Q: What does MS0 give for hexagonal GaRuY [P-62m, #189]?
A: The E_form is -0.5 eV atom⁻¹.

Q: What does r²SCAN give for rhombohedral TlCsBr2 [R-3m, #166]?
A: The E_form is -1.6 eV atom⁻¹.

Q: What does GGA-PBEsol give for BeCd2Zn5Te8 [R3m]?
A: The C13 is 29.72 GPa, the C33 is 92.98 GPa, the C44 is 18.56 GPa, the Poisson's ratio from the Hill-averaged bulk and shear moduli is 0.307, the longitudinal sound velocity vl (polycrystalline) is 3.659 km s⁻¹ and the isotropic aggregate VS is 1.932 km s⁻¹.

Task: estimate the PET-MAD-S 1.6 (machine-learned potential) result for rhombohedral ZnRh3Y2 [R-3m, #166] (remark: without LO-TO splitting).
Answer: top zone-centre optical mode 279 cm⁻¹

Task: estimate the PET-OMat-S (machine-learned potential) result for tetragonal AlInSc2N4 [P4mm, #99] (+1.5% biaxial strain in the (001) plane).
Answer: strain-induced change in total energy 4.759 meV per atom and direction-averaged in-plane stress σip (positive for tension) 4.361 GPa

Q: What does r²SCAN give for tetragonal Ni3Nb2Mg [P4/mmm, #123] (on the lattice of MgNb2Ir3)?
A: The min. optical phonon freq. at Γ (imag. as negative) is 72.35 cm⁻¹.

Task: estimate the HSE result for orthorhombic NiMn3Lu2Ge4 [C222, #21] (remark: doubtful).
Answer: volume per atom 18 Å³/atom

Task: estimate the vdW-DF-cx result for Y2ZnAl [Fm-3m].
Answer: N(E) within ~0.2 eV of EF 0.625 states/eV per atom and avg. Fermi velocity vF 3.572 10⁵ m/s

Q: What does HSE give for Ir5Pt3 [P4/mmm]?
A: The volume per atom is 14 Å³/atom.

Q: What does r²SCAN give for rhombohedral Mg2Ti3 [R-3m, #166]?
A: The volume per atom is 19 Å³/atom.

Q: What does BEEF-vdW give for tetragonal AuRb2I [P4/mmm, #123]?
A: The incompressibility is 11 GPa.

Task: estimate the LDA result for trigonal Cd2Pd [P-3m1, #164].
Answer: C13 88.47 GPa, C33 189.8 GPa, C44 21.43 GPa, Poisson's ratio from the Hill-averaged bulk and shear moduli 0.411, longitudinal sound velocity vl (polycrystalline) 3.567 km s⁻¹ and isotropic aggregate VS 1.385 km s⁻¹

Task: estimate the BLYP result for L12 Rh3Ta [Pm-3m, #221].
Answer: E_form -0.6 eV atom⁻¹

Task: estimate the GGA-PBEsol result for Li2O [Fm-3m] (+3% uniaxial strain along [001]).
Answer: static dielectric constant 8
In the lab, unstrained Li2O (Fm-3m) shows a static permittivity of 8.8 (polycrystal, 298 K).

Q: What does HSE give for WNi [Pmma]?
A: The calculated bandgap is 0.0 eV.

Task: estimate the SevenNet-0 (machine-learned potential) result for monoclinic Ga5P2As3 [C2, #5] (on the lattice of In5P2As3).
Answer: min. optical phonon freq. at Γ (imag. as negative) 83.09 cm⁻¹

Q: What does HSE give for rhombohedral PtFe2Mn [R-3m, #166] (remark: not the ground state)?
A: The calculated bandgap is 0.0 eV.

Task: estimate the PET-OMat-S (machine-learned potential) result for tetragonal Nb2HfO4 [I4_1/amd, #141] (on the lattice of HfV2O4) (remark: doubtful: this method may have relaxed the cell to another structure than the given one).
Answer: min. optical phonon freq. at Γ (imag. as negative) -259.6 cm⁻¹

Task: estimate the WC result for tetragonal SnLi2MgTe4 [I-4, #82] (at 3 GPa) (remark: without LO-TO splitting).
Answer: top zone-centre optical mode 404 cm⁻¹

Q: What does GGA-PBEsol give for orthorhombic BiInNa2 [Cmcm, #63] (remark: doubtful)?
A: The N(E) within ~0.2 eV of EF is 0.466 states/eV per atom.

Q: What does BLYP give for monoclinic Al2In2N3As [Pm, #6] (-3% biaxial strain in the (001) plane)?
A: The volume per atom is 16 Å³/atom.

Task: estimate the GFN1-xTB (tight binding) result for rhombohedral Ga5As4Sb [R3m, #160].
Answer: volume per atom 25 Å³/atom

Task: estimate the DD-r²SCANH result for CaBiAsO6 [P312].
Answer: calculated bandgap 4.3 eV

Q: What does HSE give for monoclinic PbSnSr2Si [Pm, #6]?
A: The min. optical phonon freq. at Γ (imag. as negative) is 50.93 cm⁻¹.